{"compound": "bare Al(111)", "system": "ordered monolayer of the thiol C7H8S (R-SH → RS* + ½ H2, R = benzyl), 4.84 molecules per nm², 2 per cell", "method": "BEEF-vdW on rev-vdW-DF2 geometries", "remark": "this kind of calculation missed its lab check; such changes were mostly too negative; a thicker slab binds a little more weakly", "change in work function on coating [eV]": -0.70}
{"compound": "bare (101)-oriented anatase TiO2 substrate", "system": "ordered monolayer of the carboxylic acid C9H18O2 (R-COOH → RCOO* + H*, R = octyl, H* on a surface anion), Γ = 3.45 molecules nm⁻², 2/cell", "method": "rev-vdW-DF2", "remark": "this kind of calculation missed its lab check; such changes were mostly too negative", "change in work function on coating (the step in the vacuum level, with no band bending) [eV]": -1.24}